{"compound": "siloxane-terminated α-quartz SiO2(0001), bare", "system": "etch step (*O)SiF3 + HF(g) → *OH + SiF4(g) (HF breaking the last Si-O back bond; once the site has reacted with 3 HF), 1.44 nm² cell", "method": "r²SCAN+rVV10", "Si-F distance at the transition state (a bond that the reaction forms) [Å]": 1.82, "O-H distance at the transition state (a bond that the reaction forms) [Å]": 1.19, "scissile F–H bond length in the transition structure [Å]": 1.20, "scissile Si–O bond length in the transition structure [Å]": 1.76, "transition-state imaginary frequency ν‡ (lower limit) [cm-1]": 819}
{"compound": "H-terminated Si0.5Ge0.5(100)-(2×1) surface with one H per dimer atom", "system": "etch step (*Ge)SiF3 + HF(g) + H2O(g) → *GeH + H2O(g) + SiF4(g) (HF breaking the last Si-Ge back bond, with H2O as the proton's relay; once the site has reacted with 2 HF), at a site where one Si atom starts bonded to F at 1.58, F at 1.59, F at 1.59, Ge at 2.37 Å, 1.22 nm² cell", "method": "r²SCAN+rVV10", "remark": "one random arrangement of the alloy", "Si-F separation at the saddle point (bond formed in the reaction) [Å]": 1.66, "O-H separation at the saddle point (bond formed in the reaction) [Å]": 1.01, "Ge-H separation at the saddle point (bond formed in the reaction) [Å]": 3.83, "r(F-H) at the TS, bond broken [Å]": 1.50, "r(O-H) at the TS, bond broken [Å]": 1.00, "r(Si-Ge) at the TS, bond broken [Å]": 2.68}